Calculated properties

crystal & space group & case & method & remark & surface formation energy [J m⁻²] & experiment \\
\hline
CsCl-type TlI & Pm-3m & (110) surface, 11.9 Å film & PET-MAD-S 1.6 (machine-learned potential) & - & 0.14 & - \\
ordered Hf$_{0.5}$Zr$_{0.5}$O$_{2}$ & Pmmn & (1 0 0) surface, 7.1 Å thin film & PET-OMat-S (machine-learned potential) & - & 0.94 & - \\
ordered Cd$_{0.4}$Hg$_{0.6}$Se$_{0.2}$Te$_{0.8}$ & Imm2 & (1 0 0) surface, 6.8 Å thin film & DFT (PBE) & - & 0.16 & - \\
IrPdGe & P4/nmm & (100) surface, 3.8 Å film & DFT (PBEsol) & - & 1.67 & - \\
Au (gold) & - & (1 1 1) surface, 16.8 Å thin film & DFT (PBE) & - & 0.70 & Au (Fm-3m): mean surface energy 1.37 J/m² (measurement temperature uncertain) \\
MgCdZn4O6 & Cm & (010) surface, 5.0 Å film & vdW-DF-cx & doubtful: it includes the strain energy of another functional's geometry & 1.30 & - \\
MgO (magnesia) & - & (0 0 1) surface, 17.0 Å thin film & LDA (VWN) & doubtful: it includes the strain energy of another functional's geometry & 1.24 & surface energy 1.2 J/m² (rock-salt, (001) face) \\
InAlAsSb & R3m & (11-20) surface, 8.7 Å film & DFT (PBE) & doubtful: it includes the strain energy of another functional's geometry & 0.47 & - \\
ordered Cd$_{0.75}$Zn$_{0.25}$Se & Cm & (0 1 0) surface, 4.2 Å thin film & DFT (PBEsol) & - & 0.27 & - \\
R-niobia & C2/m & (1 0 0) surface, 12.9 Å thin film & PET-OMat-S (machine-learned potential) & - & 0.61 & - \\
ordered Cd$_{0.5}$Zn$_{0.5}$Se & P3m1 & (11$\bar{2}$0) surface, 6.3 Å thin film & PET-OMAD-S (machine-learned potential) & - & 0.31 & - \\
TiNiSi$_{4}$ (titanium nickel silicide) & R$\bar{3}$m & (11$\bar{2}$0) surface, 3.7 Å thin film & RPBE & doubtful: it includes the strain energy of another functional's geometry & 1.35 & - \\